When In<sub>3</sub>TiSc<sub>2</sub> (Cmmm, #65) is calculated with r²SCAN, the elastic modulus c<sub>44</sub> is 65.5 GPa, the elastic modulus c<sub>55</sub> is 65.8 GPa and the elastic modulus c<sub>66</sub> is 50.4 GPa.
We ran r²SCAN on Nb<sub>3</sub>Ta<sub>2</sub>C<sub>4</sub> (C2/m, #12) and found that its Ta 5d PDOS per atom integrated over occupied states is 3.8, its centroid of the occupied Ta 5d PDOS (E<sub>F</sub> = 0) is -3.79 eV, its Nb 4d PDOS per atom integrated over occupied states is 4.0, its C 2p PDOS per atom integrated over occupied states is 3.2 and its centroid of the occupied C 2p PDOS (E<sub>F</sub> = 0) is -4.89 eV.
When SnZrScC (P6<sub>3</sub>mc, #186) is calculated with r²SCAN, the Zr quadrupolar coupling constant C<sub>Q</sub> (absolute value) is 15.4 MHz, the frequency of the uppermost Zr NQR line is 4.61 MHz, the electric field gradient (EFG) V<sub>zz</sub> at tin nuclei is -34.9 ×10²¹ V/m², the EFG asymmetry parameter η at the Sn site is 0.00, the electric field gradient (EFG) V<sub>zz</sub> at carbon nuclei is 0.33 ×10²¹ V/m² and the EFG asymmetry parameter η at the C site is 0.00.
When Na4BiH (C2/m) is calculated with r2SCAN shifted to the HSE06 gap with spin–orbit coupling, the refractive index extrapolated to infinite wavelength is 2.87, the ion-clamped dielectric constant is 8.22, the RI at 589 nm is 2.87, the Δn(λ → ∞) is 0.154, the refractive-index anisotropy at 589 nm is 0.036 and the absorption threshold for vertical transitions at α = 1 μm⁻¹ is 1.10 eV.
When dysprosium(III) tungstate (C2/c, #15) is calculated with r²SCAN, the Dy 5d PDOS per atom integrated over occupied states is 1.1, the barycentre of the filled part of the Dy 5d band referenced to the valence band edge E<sub>v</sub> is -3.03 eV, the W 5d PDOS per atom integrated over occupied states is 3.1, the barycentre of the filled part of the W 5d band referenced to the valence band edge E<sub>v</sub> is -3.83 eV, the O 2p PDOS per atom integrated over occupied states is 4.8 and the barycentre of the filled part of the O 2p band referenced to the valence band edge E<sub>v</sub> is -2.16 eV.
We ran r²SCAN on Ga<sub>3</sub>Nb<sub>12</sub>Ge (Pmmm, #47) and found that its avg. Im ε<sub>inter</sub> for λ from 800 to 2500 nm is 45.
When MnNi5As (P4/mmm) is calculated with r²SCAN, the real part ε<sub>1</sub> of the complex permittivity for 633 nm light is -5.7 and the ε″(633 nm) is 26.
When AuMg<sub>2</sub>Sr (Cmcm, #63) is calculated with r²SCAN (remark: metallic, and in good metals electrons carry most of the heat), the electronic heat conductivity λ<sub>e</sub> at 300 K by the Wiedemann–Franz–Lorenz law is 41 W/m·K, the Pugh's ratio B/G is 1.86, the speed of sound (longitudinal) is 3.53 km s⁻¹, the speed of sound (transverse waves) is 1.98 km s⁻¹, the average sound velocity is 2.20 km s⁻¹, the Debye temperature θ<sub>D</sub> is 221 K and the κ<sub>min</sub> is 0.47 W/m·K.
We ran r2SCAN+U+rVV10 on Mn<sub>3</sub>NiO<sub>8</sub> (R-3m, #166) and found that its electric field gradient (EFG) V<sub>zz</sub> at nickel nuclei is -3.51 ×10²¹ V/m², its EFG asymmetry parameter η at the Ni site is 0.00, its Ni quadrupolar coupling constant C<sub>Q</sub> (absolute value) is 13.7 MHz, its frequency of the uppermost Ni NQR line is 6.87 MHz, its electric field gradient (EFG) V<sub>zz</sub> at manganese nuclei is 2.51 ×10²¹ V/m² and its EFG asymmetry parameter η at the Mn site is 0.10.
When Al<sub>3</sub>Au<sub>4</sub>MgBa<sub>2</sub> (P-4m2, #115) is calculated with r²SCAN, the ρλ product along the least favorable axis is 22.7 ×10⁻¹⁶ Ω m².
We ran r²SCAN on Al<sub>3</sub>CaLiN<sub>4</sub> (I4<sub>1</sub>/a, #88) and found that its modulus of hydrostatic compression is 131 GPa.
When IrBaSb<sub>2</sub> (Cmcm, #63) is calculated with r2SCAN+rVV10, the density of states at the Fermi level with spin-orbit coupling is 0.38 per eV per atom.
When Al<sub>3</sub>Pt<sub>4</sub>Sc<sub>2</sub> (Cmce, #64) is calculated with r²SCAN, the enthalpy of formation is -1.21 eV per atom.
We ran r²SCAN on PtTiZr<sub>2</sub>N (P4/mmm, #123) and found that its saturation magnetization is 0.11 T and its Fermi-level spin polarization is -2 %.
We ran r²SCAN on AlPd<sub>6</sub>La<sub>2</sub> (R-3m, #166) and found that its interband contribution to ε<sub>2</sub> at 3 eV is 15 and its interband contribution to ε<sub>2</sub> at 5 eV is 9.6.
When ZnPd<sub>7</sub>Sb<sub>2</sub>Te<sub>2</sub> (I4/mmm, #139) is calculated with r²SCAN, the density of states at the Fermi level with spin-orbit coupling is 0.38 per eV per atom.
We ran r2SCAN+rVV10 on CdK<sub>6</sub>Te<sub>4</sub> (P6<sub>3</sub>mc, #186) and found that its m<sub>h</sub>* (ab plane) is 3.2 m_0 and its effective hole mass along the crystallographic c axis is 0.49 m_0.
When In<sub>2</sub>Hf<sub>4</sub>CN (P-3m1, #164) is calculated with r²SCAN, the Hf 5d projected DOS at the Fermi level (states/eV per Hf atom) is 0.62, the In 5s projected DOS at the Fermi level (states/eV per In atom) is 0.019, the In 5p projected DOS at the Fermi level (states/eV per In atom) is 0.16, the C 2p projected DOS at the Fermi level (states/eV per C atom) is 0.036 and the N 2p projected DOS at the Fermi level (states/eV per N atom) is 0.038.
When AgAsS<sub>2</sub> (C2/c, #15) is calculated with r2SCAN shifted to the HSE06 gap, the real part of the refractive index for E ∥ b at 589 nm is 2.93, the n<sub>a</sub>(589 nm) is 3.01 and the index of refraction at 589 nm for light polarized perpendicular to the ab-plane is 3.12. Experimentally, AgAsS2 (trechmannite, R-3) has a refractive index of 2.6 (single crystal, at 589 nm, in the basal plane).
When PuTbBaO<sub>6</sub> (P-31c, #163) is calculated with HSE06 (remark: 4f levels left out), the calculated E<sub>g</sub>^dir is 3.28 eV.
We ran r²SCAN on BiSnIn<sub>4</sub> (Pmmn, #59) and found that its nearest-neighbour bond length d(In–Sn) is 3.12 Å, its d<sub>NN</sub>(In–In) is 3.13 Å and its nearest-neighbour bond length d(Sn–Bi) is 3.13 Å.
When In<sub>2</sub>Te<sub>2</sub>S (I4<sub>1</sub>md, #109) is calculated with r2SCAN+rVV10, the electric field gradient (EFG) V<sub>zz</sub> at sulfur nuclei is -14.2 ×10²¹ V/m², the EFG asymmetry parameter η at the S site is 0.60, the S quadrupolar coupling constant C<sub>Q</sub> (absolute value) is 23.9 MHz and the frequency of the uppermost S NQR line is 12.6 MHz.
We ran r²SCAN on Mo<sub>3</sub>Nb<sub>2</sub>Ti<sub>2</sub> (C2/m, #12) and found that its bulk modulus B<sub>0</sub> is 190 GPa.
We ran r²SCAN on Heusler AlMnRh<sub>2</sub> and found that its nearest-neighbour bond length d(Rh–Al) is 2.60 Å and its nearest-neighbour bond length d(Rh–Mn) is 2.60 Å.
We ran r2SCAN+rVV10 on C<sub>4</sub>H<sub>14</sub>N<sub>2</sub>O<sub>6</sub>P<sub>2</sub>Zn<sub>2</sub> (P2<sub>1</sub>/c, #14) and found that its elastic modulus c<sub>11</sub> is 36.6 GPa, its elastic modulus c<sub>12</sub> is 19.7 GPa, its elastic modulus c<sub>13</sub> is 17.4 GPa, its elastic modulus c<sub>22</sub> is 45.9 GPa, its elastic modulus c<sub>23</sub> is 11.3 GPa and its elastic modulus c<sub>33</sub> is 41.8 GPa.
When BaPd2Ag10 (Fmmm) is calculated with r²SCAN, the electric field gradient (EFG) V<sub>zz</sub> at barium nuclei is 2.48 ×10²¹ V/m², the EFG asymmetry parameter η at the Ba site is 0.99, the Ba quadrupolar coupling constant C<sub>Q</sub> (absolute value) is 14.1 MHz, the frequency of the uppermost Ba NQR line is 8.14 MHz, the electric field gradient (EFG) V<sub>zz</sub> at palladium nuclei is 6.31 ×10²¹ V/m² and the EFG asymmetry parameter η at the Pd site is 0.99.
When Sn<sub>4</sub>C<sub>2</sub>O<sub>12</sub>P<sub>2</sub> (P2<sub>1</sub>/c, #14) is calculated with r²SCAN, the hole effective mass along a direction 17° from [10−1] is 1.4 m_0, the b-axis hole mass m<sub>h</sub>,b is 2.2 m_0 and the valence-band hole effective mass at an angle of 28° to the reciprocal axis a* is 3.0 m_0.
We ran r²SCAN on Ca6Au5Ge (Cmmm) and found that its elastic modulus c<sub>44</sub> is 25.4 GPa, its elastic modulus c<sub>55</sub> is 25.1 GPa and its elastic modulus c<sub>66</sub> is 23.5 GPa.
We ran r²SCAN on HfV4W (F-43m) and found that its Hf 5d PDOS per atom integrated over occupied states is 3.1, its centroid of the occupied Hf 5d PDOS (E<sub>F</sub> = 0) is -1.40 eV, its V 3d PDOS per atom integrated over occupied states is 4.0, its centroid of the occupied V 3d PDOS (E<sub>F</sub> = 0) is -1.14 eV, its W 5d PDOS per atom integrated over occupied states is 5.0 and its centroid of the occupied W 5d PDOS (E<sub>F</sub> = 0) is -1.46 eV.
When CdMg<sub>2</sub>Se<sub>3</sub> (Cc, #9) is calculated with r2SCAN+rVV10, the band-gap shift per unit pressure is 73.0 meV/GPa, the calculated volume deformation potential of the band gap a<sub>V</sub> is -3.77 eV, the calculated volume deformation potential of the minimum direct band gap is -3.77 eV and the modulus of hydrostatic compression is 51.7 GPa.
When the 193Ir nuclear gamma resonance (NGR) spectrum of IrRh<sub>5</sub>Zr<sub>6</sub> (Immm, #71) is calculated with r²SCAN, the Ir Mössbauer shift δ (w.r.t. Ir metal) is 2.49 mm/s.
We ran r²SCAN on GaFeCo<sub>2</sub> (P4/mmm, #123) and found that its avg. Im ε<sub>inter</sub> for λ from 800 to 2500 nm is 27.